an O vacancy in amorphous In-Sn-Zn oxide (In:Sn:Zn = 4:1:1) by HISS (remark: a learned potential made the glass; not checked against measurements) → standard deviation over sites of the lowest single-hop barrier (charge +2, the vacancy moves) 0.42 eV
amorphous oxide of In and Ga in the atomic ratio 2:1, O atom (bonded to 1 In and 2 Ga; 2.54 Å from the defect) at interstitial H (charge +1; as a hydroxyl; nearest metals Ga at 2.4 Å, In at 2.6 Å, Ga at 2.8 Å, Ga at 2.9 Å and In at 3.0 Å) by DFT (r2SCAN) (remark: not checked against measurements; a learned potential made the glass; without the cell's charged background, about 0.2 eV higher per unit of positive charge; with the core hole its sign may differ) → initial-state O 1s binding-energy shift (relative to its element's mean in the defect-free film) 0.05 eV, initial-state O 1s binding-energy shift (relative to the same atom without the defect) 0.04 eV
Hf on W's site in amorphous W50Si20N30, mean over sites by RPBE on r2SCAN geometries (remark: not checked against measurements; a learned potential made the glass; some hops end in hardly any well; sites were chosen for an easy hop of the host's atom) → barrier to hop into a neighbouring W vacancy 0.79 eV
CoCp2 adsorbed on amorphous HfO2 with 6.7 F per nm², not dissociated, surface concentration 0.84E14 cm-2 by r2SCAN+rVV10 (remark: not checked against measurements; one small patch, and a learned potential made the glass; the surface is metastable, as it has a lower form) → adsorption energy (negative if bound) -1.20 eV
α-cristobalite SiO2(101) with 4.9 single silanols per nm², band of the symmetric C-H stretch of CH3 bonded to O (3 modes per cell) at the reacting site before the step O-Hf(OMe)3* → O-HfH(OMe)2* + H2C=O (earlier: Hf(OMe)4 monomer binds at O-H and loses OMe as MeOH), 1.6 nm² cell by r2SCAN+rVV10 → mean length of the stretching bonds 1.095 Å, Cartesian force constant between the bond's two atoms (along the bond) 29.1 eV/Å²
amorphous In-Ga-Zn-O (In:Ga:Zn = 2:3:1), O atom (bonded to 1 In and 2 Ga; 3.48 Å from the defect) at an O vacancy (charge 0; the missing O was bonded to 2 In, 1 Ga and 1 Zn; nearest metals Zn at 1.4 Å, In at 1.8 Å, In at 2.3 Å, Ga at 2.7 Å and Ga at 3.8 Å) by HSE06 on r2SCAN geometries (remark: such values missed their lab check; a learned potential made the glass) → quadrupole coupling C_Q of ¹⁷O 4.11 MHz
•In≡P2O dangling bond with an added F, near the HfO2/InP(001) interface with In termination, depth 1.0 Å in InP from interface 2, between its lower cation-terminated (001) face and HfO2 by hybrid DFT (HSE06) (remark: one site in one model) → net spin moment (charge state 0) 0.00 μB, length of the F atom's shortest bond, to In (charge state 0) 2.159 Å, intrinsic atomic orbital (IAO) charge of the F atom (charge state 0) -0.60 e
β-PbF2 (111) surface, ligand transfer F* + HCl → Cl* + HF, which hands Cl to a top Pb atom (originally bonded to 7 F), surface unit cell of 1.35 nm² by ωB97M-V//r2SCAN+rVV10 (remark: not checked against measurements; may include a rearrangement of the surface; other bonds change too) → reaction energy (from the separated reactants to the separated products) -0.44 eV